DFT results

When GaCl3 adsorbate on a clean CoSi2(111) substrate ending in a Si/Co/Si trilayer (coverage 0.91 per nm², reacted: split into GaCl2 (on Co and Si) and Cl (on Co and Si), 1 Ga-Cl bond opened) is calculated with r²SCAN+rVV10 (remark: not checked against measurements; counts from the monomer, though the vapour can be largely dimers; other products may be lower), the E_ads for reactive adsorption from the gas phase (negative if exothermic) is -2.50 eV.
When an In atom (bonded to 6 O; 3.89 Å from the defect) at an O vacancy (charge +2; the missing O was bonded to 3 In; nearest metals In at 2.1 Å, In at 2.2 Å, In at 2.3 Å, In at 3.2 Å and In at 3.3 Å) in amorphous indium gallium zinc oxide with an atomic ratio of In:Ga:Zn = 3:1:1 is calculated with HSE06 on r²SCAN geometries (remark: such values missed their lab check, which had only other elements; a learned potential made the glass; the sign means little, as η is near 1), the indium-115 quadrupolar coupling C_Q is -192 MHz.